First-principles data

| Formula | Space group | Functional | Result |
|---|---|---|---|
| LaMg2NiIn2 | Cmcm | r2SCAN meta-GGA | vF (rms) 4.82 10⁵ m/s; plasma frequency anisotropy ωp,max/ωp,min 1.66 |
| Zr13Ni3Cu17Al | P1 | r2SCAN meta-GGA | vF (rms) 1.30 10⁵ m/s |
| Y2WRuB4 | P2_1/m | r2SCAN meta-GGA | vF (rms) 2.65 10⁵ m/s |
| CaNbO3 | Imma | r2SCAN meta-GGA | vF (rms) 5.08 10⁵ m/s |